CoIrSr2Si2 in P-4m2, Pt atom occupying an Ir lattice site (Pt_Ir), 1 in every 4 substituted / DFT-LDA (remark: doubtful: it includes the strain energy of another functional's geometry) / ΔE_sub -0.08 eV
WV6Ge in Pm-3, Mo atom occupying a W lattice site (Mo_W), 1 in every 4 substituted / PET-OMat-S (machine-learned potential) / ΔE_sub 0.04 eV
RhAsS in Pca21, Ir atom occupying a Rh lattice site (Ir_Rh), 1 in every 8 substituted / r2SCAN+rVV10 (remark: doubtful: it includes the strain energy of another functional's geometry) / ΔE_sub 0.14 eV
AgYBaTe3 in Cmcm, Bi atom occupying a Te lattice site (Bi_Te) (3-fold site), 1 in every 18 substituted / HSE (remark: doubtful) / ΔE_sub 2.57 eV
FeTaGe in P63mc, Mo atom occupying a Ta lattice site (Mo_Ta), 1 in every 12 substituted / PET-OMat-S (machine-learned potential) / ΔE_sub 0.55 eV
CeH2P2O6, La atom occupying a Ce lattice site (La_Ce) in a sheet, 1 in every 4 substituted / GGA-PBEsol / ΔE_sub 1.90 eV
SnZnCu2Se4 in I-42m, Mn atom occupying a Cu lattice site (Mn_Cu), 1 in every 8 substituted / DFT-LDA (remark: doubtful: it includes the strain energy of another functional's geometry) / ΔE_sub 0.55 eV
TaY3O7 in Cmcm, Mo atom occupying a Ta lattice site (Mo_Ta), 1 in every 4 substituted / HSE (remark: doubtful: it includes the strain energy of another functional's geometry) / ΔE_sub 3.92 eV
Cu3Au-type InPt3, Mg atom occupying an In lattice site (Mg_In), 1 in every 8 substituted / r²SCAN / ΔE_sub -0.72 eV
Zn4Mg3O7 in Imm2, La atom occupying a Mg lattice site (La_Mg) (site 2 of 2), 1 in every 6 substituted / SevenNet-l3i5 (machine-learned potential) / ΔE_sub -0.31 eV
BaIn4Ge2 in P42/mnm, As substituting for Ge, 1 in 8 / HSE (remark: doubtful) / ΔE_sub -0.37 eV
zeta′-SnAu5, Nb atom occupying an Au lattice site (Nb_Au) (next to 10 Au and 2 Sn), 1 in every 20 substituted / r2SCAN+rVV10 (remark: doubtful: it includes the strain energy of another functional's geometry) / ΔE_sub 0.19 eV